First-principles data

| Crystal | Space group | Case | Method | Remark | Result |
|---|---|---|---|---|---|
| alpha-aluminium oxide | R-3c, no. 167 | fluorine–carbon complex (F_O–C_O), charge +1, spin 1, about C1 symmetry, nucleus: Al with 5 O at 1.82 to 2.09 Å and 1 C at 2.10 Å, 2.1 Å from the atom with the most spin | HSE06 | the ground state is unsure | local spin population from Voronoi analysis 0.053 electrons; integrated s spin density inside the atomic PAW sphere 0.007 electrons; l = 1 component of the spin population in the atom's PAW sphere 0.017 electrons; atomic d spin population ρd (PAW sphere) 0.012 electrons |
| reaction CO* → C* + O* on Si-terminated TaSi2(10-12) precovered with 5.9 O per nm² | - | periodic surface cell of 1.53 square nanometres | harmonic transition-state theory on rev-vdW-DF2 | this method missed its lab check on clean surfaces' barriers; the surface itself rearranges; the barrier may be too high, as the path starts above the reactants' lowest state | log₁₀ of the forward rate constant kf (s⁻¹) at 200 °C -2.1; log₁₀ of the forward rate constant kf (s⁻¹) at 300 °C 0.3; log₁₀ of the forward rate constant kf (s⁻¹) at 400 °C 2.0; log10 of the reverse reaction rate per site in s⁻¹ at unit coverages and 300 °C -11.8 |
| the reaction Rh(cyclo[CH2CH2CHCHCH2CHCHCH])(acac)* → Rh(acac)* + cyclo[CH2CH2CHCHCH2CHCHCH]* on Rh(100) | - | acac: acetylacetonate | optB88-vdW//rev-vdW-DF2 | the same calculation in rev-vdW-DF2 missed its lab check; only an estimate, as no saddle converged | forward activation barrier from the adsorbed reactant 1.10 eV |
| antipolar orthorhombic (Pbca) ZrO2 with Eu on 12.5% of the cation sites and compensating vacancies on 3.12% of the O sites | - | stress-free, one quasi-random Zr28Eu4O62 cell | r2SCAN+rVV10 | not checked against measurements; a more distorted form of the stress-free polar phase is lower | E − E_Pca2_1 -17.6 meV per formula unit |
| zircon-type ZrSiO4 | - | hydrogen–yttrium complex (H_i–Y_Zr), charge -1, spin 1/2, about C1 symmetry, nucleus: O with 1 Si at 1.61 Å and 2 Zr at 2.20 to 2.22 Å, 2.22 Å from the atom with the most spin | HSE06 | this charge is never the stable one | l = 1 component of the spin population in the atom's PAW sphere 0.001 electrons |
| amorphous Ir45Ta55 with one Ta atom replaced by Ge | - | mean value over the sites sampled | PBEsol on r2SCAN geometries | the same calculation in r2SCAN missed its lab check; a learned potential made the glass; some hops end in hardly any well; only 2 sites gave a value; sites were chosen for an easy hop of the host's atom | ΔQ relative to Ta self-diffusion (ΔEm − Eb, vacancy mechanism, Eb > 0 for attraction) 0.12 eV |
| Ge–O bond breaking by HF(aq) in the oxide of SiGe modeled as a Ge(OH)3-OSiH3 cluster | - | 6 extra explicit H2O, [etchant] = 1 M, associative pathway | LC-ωPBE-D3(BJ)/SMD//B3LYP-D4 | this method missed its lab check | maximum Gibbs energy rise from the reactants or any minimum to a later transition state at 25 °C 41.4 kJ/mol; log10 of the per-bond transition state theory rate in s⁻¹ at 25 °C in 1 M etchant 5.5 |
| amorphous indium gallium oxide with an atomic In:Ga ratio of 1:1 | - | O atom (bonded to 2 In and 2 Ga at 1.93 to 2.22 Å), quenched sample no. 6, free of defects | r2SCAN with semicore states | such values missed their lab check; a learned potential made the glass; the sign means little, as η is near 1 | ¹⁷O NMR quadrupolar coupling parameter C_Q 1.87 MHz |
| amorphous indium gallium oxide with an atomic In:Ga ratio of 2:1 | - | In atom (bonded to 7 O at 2.13 to 2.65 Å), quenched sample no. 4, free of defects | LAK on r2SCAN geometries | such values missed their lab check, which had only other elements; a learned potential made the glass | QCC C_Q for In-115 -140 MHz |
| gas-phase reaction HfCp2Cl2 + Si(NH2)4 → Hf(NH2)CpCl2 + Si(NH2)3(cyclo[CHCHCHCHCH]) | - | second reactant: a molecular model of an amino group; surface modeled: silicon nitride | transition-state theory with Eckart tunneling on r2SCAN-D4//ωB97X-D3(BJ) | not checked against measurements; another of the model's groups binds in the highest saddle, which may lie too low | log10 k_HPL at 100 °C (k in cm³/molecule/s) -32.5; log10 k_HPL at 200 °C (k in cm³/molecule/s) -29.2; log10 k_HPL at 300 °C (k in cm³/molecule/s) -27.1; log10 k_HPL at 400 °C (k in cm³/molecule/s) -25.6 |
| cubic Zn7MgSe8 | F-43m, no. 216 | titanium incorporated on the zinc sublattice, alloy with ordered site occupancy, 4b crystallographic site with 4 adjacent selenium atoms, 2.47 Å away on average | r2SCAN | - | Q_Bader(Ti), q = +2 1.73 e; Q_Bader(Ti), q = +1 1.61 e; Q_Bader(Ti), q = 0 1.35 e |
| surface reaction RuCl2(CO)3(ads) + AlH3(ads) → RuCl(CO)3(ads) + AlH3Cl(ads) on Al/Ru-terminated RuAl(110) | - | - | rev-vdW-DF2 | this method puts whole depositions too far uphill | reaction energy with each species adsorbed separately -0.42 eV |
| gas-phase dissociative ionization e⁻ + Te(tBu)Cl → Te(tBu)⁺ + Cl + 2 e⁻ | - | - | r2SCAN-D4//ωB97X-D3(BJ) | not checked against measurements | reaction threshold energy from thermochemistry at 0 K 10.62 eV |
| reaction MoBr4(g) + 12 SiHCl3(g) → MoSi2(s) + 4 SiBrCl3(g) + 6 SiCl4(g) + 6 H2(g) | - | - | r2SCAN+rVV10//rev-vdW-DF2 | this method missed its lab check, putting depositions too far uphill | electronic reaction energy ΔEr -3.18 eV; Gibbs reaction energy at 200 °C, all gases at 1 bar each -4.02 eV; Gibbs reaction energy at 300 °C, all gases at 1 bar each -4.15 eV; Gibbs reaction energy at 400 °C, all gases at 1 bar each -4.29 eV |
| gas-phase dissociation As(NH2)(NHtBu)2 → As(NH2)(NHtBu) + NHtBu | - | - | PBE0-D3(BJ)//ωB97X-D3(BJ) | not checked against measurements | ΔE_diss(0 K) 2.65 eV |
| amorphous oxide with a metal composition of In:Ga:Zn = 2:3:1 | - | Zn atom (bonded to 4 O at 1.88 to 2.31 Å), quenched sample no. 5, free of defects | r2SCAN with semicore states | such values missed their lab check; a learned potential made the glass | nuclear quadrupole coupling constant C_Q of ⁶⁷Zn 38.4 MHz |
| hydrogen-passivated Si(100)-2×1 surface with one hydrogen atom on each dimer atom | - | etch step (*Si)2(*SiH)Si(NH2) + HCl(g) → (*Si)2SiCl(NH2) + *SiH2 (HCl breaking the Si-Si dimer bond), lateral cell size: 1.18 nm² | transition-state theory on r2SCAN+rVV10 | this method missed its lab check on barriers; a higher saddle may lie on the way | log10(r/s⁻¹) for barrier crossing per vacant site from the gas at 1 Torr and 25 °C -9.6; log10(r/s⁻¹) for barrier crossing per vacant site from the gas at 1 Torr and 250 °C -4.4; log10(r/s⁻¹) for barrier crossing per vacant site from the gas at 1 Torr and 600 °C -1.5 |
| bond cleavage in Si3H8* giving SiH3SiH2SiH2* + H* on Si-terminated C54-TiSi2(111) after preadsorption of 5.9 I atoms nm⁻² | - | periodic surface cell of 1.36 square nanometres | r2SCAN+rVV10//rev-vdW-DF2 | not checked against measurements; it may split as it lands; the surface itself rearranges; an adsorbed state may be short-lived; the layer has a lower arrangement that the search missed | reaction energy with each species adsorbed separately -0.36 eV |
| Co_5 on clean monoclinic ZrO2(-111) | - | most stable cluster geometry obtained, surface reaction not included | rev-vdW-DF2 | the same calculation in r2SCAN+rVV10 missed its lab check; rests on an intact structure that is metastable against reacting with the surface | cluster binding energy per atom vs. separated adatoms on the surface (positive = bound) 1.62 eV; E_detach (one atom to an isolated adatom) 2.17 eV |
| a-Si3N4 whose surface holds 4.3 F and 4.3 NH per nm² | - | surface N atom (bonded to H, N and Si; 2.6 Å below the adsorbate-free surface's top heavy atom) beside adsorbed atomic O, at a coverage of 0.86/nm² | HSE06 ΔSCF on r2SCAN+rVV10 geometries | its lab check passed, but had no case like this; one small patch, and a learned potential made the glass; the surface is metastable, as it has a lower form; a bond of the surface opens | N 1s core ionization energy (relative to the vacuum level of the surface with no adsorbate, calibrated using one experimental peak) 404.36 eV; N 1s core-level shift with respect to the substrate line 1.45 eV |
| cubic germanium | Fd-3m, no. 227 | Ti_Ge at the 90° Shockley partial, Burgers vector 1/6⟨112⟩, line along ⟨110⟩, glide plane (111), core structure: glide set, with the double-period reconstruction, one defect per 16.1 Å of line | r2SCAN | this method missed its lab check in Si | binding energy to the dislocation in charge state -1 (positive = attractive) 1.30 eV; binding energy to the dislocation in charge state 0 (positive = attractive) 1.03 eV |
| electron-impact dissociative ionization of gaseous PdF(acac) to neutral PdF and a rearranged acac⁺ cation, with 2 electrons leaving | - | acac: acetylacetonato | ωB97M-V//ωB97X-D3(BJ) | not checked against measurements | reaction threshold energy from thermochemistry at 0 K 10.85 eV |
| β-carborundum | - | vacancy–phosphorus complex (Va_Si–P_Si), 3C polytype, charge 0, Cs symmetry, atom: the defect's P, with 4 C as neighbours | r2SCAN | the ground state's spin is unsure | largest principal self-force constant with all other atoms frozen 31.8 eV/Å²; middle eigenvalue of the on-site force-constant matrix with all other atoms held fixed 29.9 eV/Å²; on-site force constant along the softest direction (all other atoms fixed) 26.3 eV/Å² |
| intermediate of the gas-phase ligand exchange Co(Me-amd)2 + SiH2Cl2 → Co(Me-amd)Cl + SiH2ClN(C(CH3)(NCH3))(CH3) | - | quartet, with both the old and the new bonds; Me-amd: N,N'-dimethylacetamidinate | ωB97X-D3(BJ) | - | Nα − Nβ on the first reactant fragment 2.90 |
| CoSi2 | Fm-3m | cleavage through a sheet of Ta on Co sites in the (111) plane, fluorite-type structure, 2.05 Ta per nm² or 1 per 4 primitive cells of the plane, neutral cell, cut between atomic planes 1.53 Å apart, with Si outermost on both sides | RPBE on rescaled r2SCAN geometries | not checked against measurements | change in relaxed cleavage energy per tantalum atom (energy of segregation from the crystal to the cleaved surface, negative means embrittlement) -0.92 eV; relaxed (W_sep − W_sep,pure)/W_sep,pure -11.2 %; relaxed W_sep (total for the two surfaces) 2.33 J/m2 |
| manganese replacing nickel at a Σ5 (210)[001] symmetrical tilt boundary in CsCl-structured NiAl | - | GB solute coverage = 5.45 atoms nm⁻² | PBEsol + Landauer transport | the same calculation in r2SCAN missed its lab check on pure metals' clean boundaries; the solute changed the boundary's structure; what a magnetic solute adds depends strongly on the functional; may not be converged | specific resistance of the spin-up channel 1.38 fΩ m²; spin-down specific resistance 2.21 fΩ m² |
| Pd diffusion along the Σ7 (21-30)[0001] symmetric tilt grain boundary in hcp Ru | - | - | PBEsol | the same calculation in r2SCAN missed its lab check | substitutional palladium energy relative to the most stable palladium state there 0.00 eV; E(Pd_Ru + V_Ru pair) − E(most stable Pd state there) 1.25 eV; ΔE of the Pd interstitial or interstitialcy vs. the most stable Pd configuration there 1.52 eV |
| reaction Hf(NH)F4* + H* → Hf(NH)F3* + HF* on the Hf/N-terminated HfN(100) surface | - | - | harmonic transition-state theory on r2SCAN+rVV10//rev-vdW-DF2 | the same calculation in rev-vdW-DF2 missed its lab check on barriers; freeing the products takes more than this barrier; only an estimate, as no saddle converged; a reactant or product has no intact minimum | log₁₀(k1/s⁻¹), forward step, per site with θ = 1 for each adsorbed reactant, T = 200 °C -24.0; log₁₀(k1/s⁻¹), forward step, per site with θ = 1 for each adsorbed reactant, T = 300 °C -17.4; log₁₀(k1/s⁻¹), forward step, per site with θ = 1 for each adsorbed reactant, T = 400 °C -12.9 |
| W(CH3)6/HCHO process for W, W(CH3)6(g) + 3 HCHO(g) → W(s) + 3 CO(g) + 6 CH4(g) | - | - | RPBE//rev-vdW-DF2 | this method missed its lab check, putting depositions too far uphill | electronic reaction energy ΔEr -6.76 eV; Gibbs reaction energy at 200 °C, all gases at 1 bar each -9.90 eV; Gibbs reaction energy at 300 °C, all gases at 1 bar each -10.53 eV; Gibbs reaction energy at 400 °C, all gases at 1 bar each -11.15 eV |
| amorphous gallium zinc oxide with an atomic Ga:Zn ratio of 1:2 | - | O atom (bonded to 1 Ga and 3 Zn; 3.25 Å from the defect) at an O vacancy (charge +2; the missing O was bonded to 1 Ga and 3 Zn; nearest metals Ga at 1.8 Å, Zn at 2.2 Å, Zn at 2.3 Å, Zn at 2.3 Å and Zn at 3.1 Å) | r2SCAN | such values missed their lab check; a learned potential made the glass | ¹⁷O NMR quadrupolar coupling parameter C_Q 3.15 MHz; EFG asymmetry parameter η 0.59 |
| cassiterite (tin(IV) oxide) | - | platinum incorporated on the tin sublattice, ground-state configuration in each charge state | r2SCAN | not checked against measurements | minimum principal component of the elastic dipole tensor for q = 0 (positive = expansive) -5.1 eV; middle principal value of the elastic dipole tensor Pij at q = 0 (positive = expands the crystal) -4.1 eV; largest eigenvalue of the defect force-dipole tensor at charge 0 (positive when the defect expands the lattice) -3.5 eV |
| tetragonal strontium titanium oxide | - | osmium incorporated on the titanium sublattice, charge 0, spin 1, about C1 symmetry, nucleus: O with 1 Os at 1.94 Å, 1 Ti at 2.00 Å and 3 Sr at 2.68 to 2.78 Å, 1.94 Å from the atom with the most spin | DD-PBE0 on HSE06 geometries | some of the distortion may be the host's own | ¹⁷O A_iso -2.80 MHz; anisotropic part b of the ¹⁷O hyperfine interaction (A∥ = a_iso + 2b) 6.17 MHz; ¹⁷O quadrupolar coupling constant CQ -3.21 MHz; local spin population from Voronoi analysis 0.162 electrons |